First-principles data

1. Ta4CN3 (P-6m2): vdW-DF2 (remark: doubtful: it includes the strain energy of another functional's geometry) formation energy -0.82 eV atom⁻¹